DFT results

| Formula | Symmetry | Case | Theory | Remark | Computed band gap [eV] | measured |
|---|---|---|---|---|---|---|
| CaAu5Ge2 | Immm | - | HSE06 | - | 0.0 | - |
| BaAuNiF6 | C2 | - | evGW0@r2SCAN | - | 5.0 | - |
| TaV5C4 | - | (100) slab, around 12 Å in thickness, indices relative to the ordered structure's axes, outermost V exchanged for W | HISS+SOC | - | 0.0 | - |
| Al5PAsSb3(11-20) surface | No. 160 | 6.3 Å slab | HSE12 | - | 0.9 | - |
| Pd5Zn2Si | Pbam | (100) surface, 8.1 Å film | HSE06 | - | 0.0 | - |
| Au4Ag3Al | P4/mmm | (110) surface, 6.3 Å film | r2SCAN | - | 0.0 | - |
| Fe4Co3Pd | I4/mmm | - | HSE06 | - | 0.0 | - |
| NaCl-type UAs | - | - | HSE06 | - | 0.0 | band gap 0 eV (a metal, no gap) |
| Ba2RuAlO6 | Fm-3m | - | LDA (VWN) | not the ground state | 0.0 | - |
| CoPTe(001) surface | No. 198 | 8.6 Å slab | PBEsol | doubtful: the gap is so narrow that the bands may be crossed or inverted | 0.1 | - |
| Y4N2STe2 | C2/m | (010) surface, 7.9 Å film | HSE06 | - | 2.2 | - |
| Ti2NbSb | - | (110) film, about 10 Å thick (on the ordered crystal's own axes), with P for the outermost Sb | HSEsol | - | 0.0 | - |
| CsPbTlBr6(11-20) surface | No. 149 | 11.3 Å slab | HSEsol+SOC | - | 2.4 | - |
| W | Pm-3n | (110) surface, 11.6 Å film | HSE06 | - | 0.0 | bulk W (β, Pm-3n): band gap 0 eV (a metal, no gap) |
| Y6AsSe5 | No. 12 | - | HSE06 | - | 0.0 | - |
| YMoO3(001) surface | No. 62 | 10.4 Å slab | PBEsol | not the ground state; doubtful | 0.0 | - |
| AlPS4 | No. 12 | nanosheet, 2L | HSE06+D3 | - | 3.3 | - |
| CsBi2F7(100) surface | No. 65 | 7.3 Å slab | r2SCAN+SOC | - | 3.2 | - |
| Pd3In(0001) surface | No. 194 | 9.1 Å slab | HSE06 | - | 0.0 | - |
| MgPtAs(110) surface | No. 216 | 8.6 Å slab | PBEsol | - | 0.0 | - |
| ordered K0.25Li1.75O | No. 215 | - | TPSSh | - | 5.0 | - |
| TiSi2C3(100) surface | No. 44 | 9.4 Å slab | HSE06 | - | 1.6 | - |
| TiCr3C2N2 | No. 12 | - | HSE06 | - | 0.0 | - |
| Li2CaI4(010) surface | No. 12 | 11.4 Å slab | HISS+SOC | - | 4.5 | - |